Computed values

V_O with 2 added F near the a-ZrO2/a-Al2O3 interface, within non-crystalline Al2O3, 0.1 Å from interface no. 1 | HISS (remark: one site in one model; a nearby site is lower; a lower state of another sort isn't counted; includes a wider rearrangement of the stack; involves a charge at which the stack's own anions bond to each other; its depth differs with its charge; the same calculation in HSE06 missed its lab check) | (+2/0) charge transition level above the VBM of amorphous ZrO2: 1.28 eV
amorphous oxide of In and Ga in the atomic ratio 3:1, In atom (bonded to 6 O; 2.61 Å from the defect) at interstitial H (charge +1; as a hydroxyl; nearest metals Ga at 2.4 Å, In at 2.6 Å, In at 2.7 Å, In at 2.9 Å and In at 3.1 Å) | DFT (r2SCAN) (remark: not checked against measurements; a learned potential made the glass; without the cell's charged background, about 0.2 eV higher per unit of positive charge; with the core hole its sign may differ) | initial-state In 1s core-level shift (CLS) from the mean In binding energy in the defect-free film: -0.03 eV | initial-state indium 1s core-electron binding energy minus that of the same atom without the defect: 0.01 eV
hydroxylated monoclinic HfO2(-111) surface with terminal and bridging OH densities of 2.3 and 2.3 nm⁻², respectively, reaction O-H* + O-Hf(OtBu)3* → (O)2Hf(OtBu)2* + tBuOH (later ligand exchange; following O-H* + Hf(OtBu)4 → O-Hf(OtBu)3* + tBuOH; the grafted Hf is bonded to two O of the surface), 1.31 nm² surface cell | rev-vdW-DF2//r²SCAN+rVV10 (remark: r2SCAN+rVV10 missed its lab check on barriers; a higher saddle may lie on the way; a lower path may exist; may be largely strain; the saddle may be that of another motion) | barrier height: 1.43 eV | reverse barrier from the adsorbed products: 0.21 eV
Mo at the coincidence-site interface formed by Ru(0001) and WC-structure TaN(0001) with N termination, A = 1.01 nm² per solute, coincidence lattice of 16:13 surface meshes, azimuthal rotation 13.9°, TaN strained by 2.2% and 2.2% | RPBE (remark: the same calculation in r2SCAN missed its lab check; an idealized interface, with no sites tried inside the TaN; the fracture surfaces are metastable) | Rice-Wang ΔW_sep per solute, solute retained on the cleaved Ru surface (< 0 embrittling): 0.40 eV
Si_Mo at the (211) twin boundary in C11b MoSi2, 0.85 nm² per antisite atom | DFT (r2SCAN) (remark: not checked against measurements; the antisite atom relaxes over 1 Å off that site) | segregation energy at the most stable site, relative to a substitutional site in bulk MoSi2 (negative = favorable segregation): -2.23 eV
bare Ir(111), band of the C-C stretch of CH bonded to two C and Ru (the higher in wavenumber of 2 such; 2 modes per cell) at the reacting site after the step RuCp2 → Ru(C5H5)* + C5H5*, 1.0 nm² cell | r²SCAN+rVV10 (remark: not checked against measurements; the product may have lower forms) | IR intensity per cell with the field normal to the surface: 0.3 km/mol
gas-phase abstraction pathway from Ta(CH3)3Cl2 + Br to Ta(CH2)(CH3)2Cl2 + HBr | transition-state theory with Eckart tunneling on ωB97M-V//ωB97X-D3(BJ) (remark: not checked against measurements) | decadic logarithm of the reaction rate constant in cm³ per molecule per second at 100 °C in the high-pressure limit: -17.7 | decadic logarithm of the reaction rate constant in cm³ per molecule per second at 200 °C in the high-pressure limit: -16.3 | decadic logarithm of the reaction rate constant in cm³ per molecule per second at 300 °C in the high-pressure limit: -15.3 | decadic logarithm of the reaction rate constant in cm³ per molecule per second at 400 °C in the high-pressure limit: -14.6
antipolar Pbca phase of ZrO2 with 3.12% cation-site Y and 1.56% anion-site H substitution, zero external stress, random alloy modelled by one Zr31YO63H SQS | HSE06 on r²SCAN+rVV10 geometries (remark: not checked against measurements) | highest occupied electronic level measured from that of the polar Pca2_1 structure, with energies lined up at the anions: -0.10 eV | E_CBM − E_CBM(polar Pca21 phase), aligned at the anions: -0.18 eV
bare cubic TaN(100), distorted, surface Ta atom (bonded to 5 N, and to O of the adsorbate; 0.6 Å below the adsorbate-free surface's top heavy atom; one of 2 alike) beside intact adsorbed EtCOOH, coverage 0.65 per nm² | r²SCAN on r²SCAN+rVV10 geometries (remark: the thin slab distorts; the surface is metastable, as it has a lower form; at best metastable, as a reacted form is lower) | ground-state Bader charge of Ta: 1.78 e | Bader charge on core-ionised Ta, counting the hole's positive charge: 1.28 e | initial-state ΔBE(Ta 4f7/2) range across like atoms (max − min): 0.08 eV
I-covered Au(100) at a coverage of 3.0 I atoms/nm², starting from the clean surface, 1.34 nm² surface cell | RPBE//r²SCAN+rVV10 (remark: r2SCAN+rVV10 missed its lab check on level shifts) | work function Φ: 4.90 eV | modification-induced work function change, ΔΦ: 0.05 eV
p(2×1)-O/Mo(110) (0.5 ML, threefold hollow), surface Mo atom (bonded to O and 10 Mo, and to N of the adsorbate; 0.9 Å below the adsorbate-free surface's top heavy atom; one of 2 alike) beside reacted Hf(NEtMe)4 (split into C9H24HfN3 (on Mo and O) and C3H8N (on Mo)), areal coverage of 0.55 per square nanometer | PBEsol ΔSCF on r²SCAN+rVV10 geometries (remark: its lab check passed, but had no case like this; other products may be lower) | Mo 3d5/2 BE (vs. EF, one-point calibration to experiment): 227.96 eV | Mo 3d5/2 CLS relative to the substrate component: 0.07 eV
the reaction cyclo[CH(SiI3)CHCHCHCH]* → cyclo[CH(SiI2)CHCHCHCH]* + I* on Ni/Si-terminated NiSi(010) (axes b < a < c) | harmonic transition-state theory on RPBE//rev-vdW-DF2 (remark: a bond is so stretched that an adsorbate may be little more than its pieces) | log10 of the reverse rate constant in s⁻¹ at 300 °C, per site at unit coverages: -2.3
the gas-phase dissociative electron attachment e⁻ + Co(tBu-dad)2 → Co(tBu-dad) + tBu-dad⁻, tBu-dad: 1,4-di-tert-butyl-1,4-diazabutadiene | ωB97M-V//ωB97X-D3(BJ) (remark: not checked against measurements; spin-contaminated; a ground state's spin is unsure) | thermochemical threshold at 0 K: 3.24 eV
low quartz (SiO2), S_O-H_i pair, total magnetic moment 1 μB for q = 0 and 0 μB for q = -1, metastable configuration at q = 0 | HISS (remark: one charge is never the lowest (negative U); one vibration describes it poorly; such values missed their lab check) | mean number of phonons emitted (Huang–Rhys factor) on relaxing in charge state 0 from the charge -1 geometry: 55 | energy of the effective phonon mode at charge 0, 1D configuration coordinate for the 0/-1 transition: 22 meV | mean number of phonons emitted (Huang–Rhys factor) on relaxing in charge state -1 from the charge 0 geometry: 50 | energy of the effective phonon mode at charge -1, 1D configuration coordinate for the 0/-1 transition: 21 meV | photoluminescence linewidth at 0 K for recombination of a conduction-band electron with the defect in charge state 0: 0.53 eV | spectral width of the emission at T = 0 K (h⁺ capture, initial q = -1): 0.55 eV
EtOH adsorbed on bare Ge(111), with adatoms and rest atoms (2×2), non-dissociative adsorption, θ = 0.60 nm⁻² | RPBE-D3//r²SCAN+rVV10 (remark: the same calculation in r2SCAN+rVV10 missed its lab check) | adsorption energy (negative if bound): -0.36 eV
monoclinic ZrO2, F_O-Nb_Zr pair, charge +1, spin 1/2, on the O site with 3 Zr at a mean 2.09 Å, about C1 symmetry, nucleus: O with 1 Nb at 1.99 Å and 2 Zr at 2.11 to 2.18 Å, 1.99 Å from the atom with the most spin | DD-PBE0 on HSE06 geometries | ¹⁷O isotropic hyperfine coupling constant: 3.01 MHz | ¹⁷O anisotropic hfi parameter (A∥ − a)/2: -2.31 MHz | ¹⁷O quadrupole coupling constant: -1.53 MHz | spin density integrated over the atom's Voronoi cell: 0.019 electrons
CaO (Fm-3m), tensile axis ∥ [100], all other σij = 0 | DFT (r2SCAN) | bond distance r_Ca–O (bond with the largest elongation, ε_tensile = 0%): 2.396 angstrom | bond distance r_Ca–O (bond with the largest elongation, ε_tensile = 1%): 2.420 angstrom | bond distance r_Ca–O (bond with the largest elongation, ε_tensile = 2.5%): 2.456 angstrom | bond distance r_Ca–O (bond with the largest elongation, ε_tensile = 5%): 2.516 angstrom | bond distance r_Ca–O (bond with the largest elongation, ε_tensile = 7.5%): 2.576 angstrom
GaEt3 adsorbed on fluorinated β-Ga2O3(010), with 2.9 terminal F and 8.7 bridging F per nm², non-dissociative adsorption, θ = 0.73 nm⁻² | HSE06-D3//r²SCAN+rVV10 (remark: not checked against measurements; the surface is metastable, as it has a lower form; at best metastable, as a reacted form is lower in r2SCAN+rVV10) | adsorption energy (negative if bound): -1.16 eV
anatase (TiO2), Ag hopping between interstitial positions, path: the lowest for long-range travel, charge +2 | hybrid DFT (HSE06) (remark: not checked against measurements) | migration barrier Em: 1.05 eV | migration volume (positive if pressure raises the barrier): 4.2 Å3
interstitial Ti in amorphous TiB2, relaxed from the largest voids, site-averaged | DFT (r2SCAN) (remark: this method missed its lab check; a learned potential made the glass; the glass settled further at some sites; single hops understate the barrier to diffusion) | lowest single-hop migration barrier: 2.92 eV | solution energy at the saddle point of the lowest-barrier hop, relative to bulk Ti: 1.35 eV
ordered Hf0.5Zr0.5O2 (Pc), F_O-Ga_Hf pair, polar orthorhombic phase, Hf and Zr in alternate (001) planes, charge -1, spin 1/2, on the O site with 2 Hf and 1 Zr at a mean 2.11 Å, about C1 symmetry, nucleus: Ga with 3 O at 1.97 to 2.00 Å, part of the defect and with the most spin | hybrid DFT (HSE06) (remark: this charge is never the stable one) | nuclear quadrupole coupling constant (NQCC) of gallium-69: 17.9 MHz | EFG asymmetry (Vxx − Vyy)/Vzz: 0.86 | spin density integrated over the atom's Voronoi cell: 0.505 electrons | s contribution to the site's PAW-sphere spin magnetisation: 0.369 electrons | p-orbital spin population in the atom's PAW sphere: 0.080 electrons | Nd↑ − Nd↓ in the atom's PAW sphere: 0.002 electrons
pre-reaction complex for the gas-phase abstraction reaction Si(OCH3)4 + Cl → Si(OCH2)(OCH3)3 + HCl, multiplicity: doublet | PW6B95-D3(BJ)//ωB97X-D3(BJ) (remark: not checked against measurements) | enthalpy at 298 K with respect to the infinitely separated reactants: -32.7 kJ mol⁻¹
amorphous In-Ga-Zn oxide (In:Ga:Zn = 3:2:1), O atom (bonded to 2 Ga and 1 Zn; 3.90 Å from the defect) at an O vacancy (charge 0; the missing O was bonded to 3 In; nearest metals In at 1.7 Å, In at 2.0 Å, In at 2.3 Å, Ga at 3.0 Å and Ga at 3.5 Å) | HSE06 on r²SCAN geometries (remark: such values missed their lab check; a learned potential made the glass) | C_Q(¹⁷O): 5.19 MHz
Si–O bond cleavage in the tin silicate cluster model SiF3–OSn(OH)3 by F⁻ in aqueous solution, 3 additional explicit water molecules, 1 M etchant, associative mechanism | ωB97M-V/SMD//B3LYP-D4 (remark: this method missed its lab check; the change with temperature is unreliable; the metal has fewer neighbors than in many solids, so may react far more easily than its film; the metal may hold too few waters; forms with a further bridge, which can be much lower, were left out) | Gibbs free energy barrier at 80 °C (largest rise from the reactants or any preceding minimum): 30.4 kJ mol⁻¹ | log10 of the pseudo-first-order Eyring rate constant per bond in s⁻¹ at 80 °C and 1 mol/L etchant: 8.4
interstitial Au in amorphous Si3N4, cell average, taking the minimum-energy configuration from each cell | PBEsol on r²SCAN geometries (remark: not checked against measurements; a learned potential made the glass; the guest binds to a flaw of the glass in some cells; charge or spin leaves the guest in some cells; inside a band) | ε(+1/+2) − Ev: -0.29 eV
amorphous In-Ga-Zn oxide (In:Ga:Zn = 1:3:6), O atom (bonded to 1 In, 2 Ga and 1 Zn; 3.01 Å from the defect) at an O vacancy holding one H (charge +1; as H on metal; the missing O was bonded to 2 Ga and 2 Zn; nearest metals Zn at 1.8 Å, Ga at 1.9 Å, Ga at 2.4 Å, Zn at 2.4 Å and Ga at 3.5 Å) | LAK on r²SCAN geometries (remark: such values missed their lab check; a learned potential made the glass) | C_Q(¹⁷O): -1.59 MHz
B substituting for C, plus added H, near the SiO2/4H-SiC(11-20) interface, site 2.2 Å into 4H-SiC from slab interface 1 | HISS (remark: one site in one model; shallow levels aren't counted; the passivant doesn't stay bonded at the defect; includes a wider rearrangement of the stack; its depth differs with its charge) | equilibrium defect charge at EF − EV = 0, referenced to the 4H-SiC valence band: 3 e | equilibrium charge state at EF = EC in 4H-SiC: -1 e
pristine Ru(0001) slab, band of the antisymmetric N-C stretch of CH3 bonded to N (mixed with the rock of CH3 bonded to N; one mode per cell) at the reacting site before the step NMe2* → MeN=CH2* + H* (earlier: NMe2 is adsorbed alone), cell area 1.0 nm² | r²SCAN+rVV10 (remark: such values missed their lab check in r2SCAN+rVV10) | harmonic frequency: 1133 1/cm
Hf_Al defect near the interface between amorphous HfO2 and the amorphous Al2O3 beneath it, 5-coordinated site (all O) in amorphous Al2O3, 2.1 Å away from interface 1 | hybrid DFT (HSE06) (remark: one site in one model; shallow levels aren't counted) | equilibrium charge state for EF = E_VBM of a-HfO2: 1 e | stable charge state at the CBM of amorphous HfO2: 0.00 e
gaseous Mn(CF3)(CO)4, name: tetracarbonyl(trifluoromethyl)manganese | B2GP-PLYP-D3(BJ)//ωB97X-D3(BJ) (remark: not checked against measurements) | vertical ionization potential: 9.73 eV | EA_v: 2.14 eV | electron affinity (adiabatic): 3.07 eV | vertical detachment energy of the anion: 3.50 eV
gaseous Mo(PF3)5, name: pentakis(trifluorophosphine)molybdenum | binary-encounter-Bethe (BEB) theory on G0W0 levels//ωB97X-D3(BJ) (remark: not checked against measurements) | total electron impact ionisation cross-section at 70 eV: 33.1 Å² | total electron impact ionisation cross-section at 100 eV: 34.8 Å² | total electron impact ionisation cross-section at 200 eV: 31.1 Å² | total electron impact ionisation cross-section at 500 eV: 20.2 Å² | total electron impact ionisation cross-section at 1000 eV: 12.7 Å²
cassiterite (SnO2), F_O-N_O pair, charge +1, spin 1/2, about C2v symmetry, nucleus: Sn with 4 O at 2.01 to 2.05 Å, 1 N at 2.09 Å and 1 F at 2.24 Å, 2.09 Å from the atom with the most spin, mean of 2 alike | DD-PBE0 on HSE06 geometries | spin density integrated over the atom's Voronoi cell: -0.007 electrons